Simulation summary

With SG4, we obtain for AlGa2PAs2 in I-4m2, #119 a calculated smallest direct gap of 1.263 eV.

Calculations on CdSe in R3m, #160 with LDA yield a calculated smallest direct gap of 0.310 eV. When CdSe (α, P63mc) is measured, the band gap is 1.74 eV (298 K).

Calculations on RbCu3SSe in P3m1, #156 with HSE06 yield a calculated smallest direct gap of 2.889 eV, a hole mass (harmonic mean over directions) of 0.734 m_e, a shear modulus (Hill average) of 7.75 GPa, a Young's modulus (Hill average) of 19.63 GPa, an elastic constant C11 of 28.47 GPa and an elastic constant C12 of 9.79 GPa.

Calculations on HgMg3S2Te2 in P3m1, #156 with HSE06 yield a calculated smallest direct gap of 1.304 eV and a hole mass (harmonic mean over directions) of 0.298 m_e.

With WC, we obtain for LiScS2 in P-3m1, #164 a calculated smallest direct gap of 2.256 eV.

With r2SCAN, we obtain for Mg2SnO4 in C2/m, #12 a calculated smallest direct gap of 3.503 eV.

With MN12-L, we obtain for Mg3Cd3Se2Te4 in P3m1, #156 a calculated smallest direct gap of 1.149 eV.

Calculations on SrMgZn2F8 in Cmmm, #65 ((001) biaxial strain, ε = +1.6%) with TASK yield a calculated smallest direct gap of 7.583 eV.

With HSE06, we obtain for MgZnK2F6 in Fm-3m a calculated smallest direct gap of 8.076 eV.

With HSE03, we obtain for RuIn3 in P42/mnm, #136 ((110) biaxial strain, ε = +2%) a calculated smallest direct gap of 0.761 eV.

Calculations on Rb2GaH5 in I4mm, #107 (in the Rb2AuH5 lattice) with WC yield a calculated smallest direct gap of 1.270 eV.

Calculations on Rb2ThAu2Se4 in C2/m, #12 with HSEsol yield a calculated smallest direct gap of 1.576 eV.

Calculations on Sc2InAlN4 in C2/m (-1.6% uniaxial strain along [100]) with r2SCAN yield a calculated smallest direct gap of 2.313 eV.

With PBEsol, we obtain for Al2CO in P-4m2, #115 a calculated smallest direct gap of 1.210 eV.

Calculations on CuPt-ordered GaP0.5As0.5 (+1% biaxial strain in (0001), no Poisson relaxation) with PBEsol yield a calculated smallest direct gap of 0.817 eV. Experimentally, GaP0.5As0.5 (alloy, F-43m) has a smallest direct gap of 2.04 eV (polycrystal, 1e+17 carriers per cm³, 300 K, electroreflectance).

Calculations on AgBiOSe in P4/nmm (+3% biaxial strain in the (110) plane) with rMGGAC yield a calculated smallest direct gap of 1.082 eV.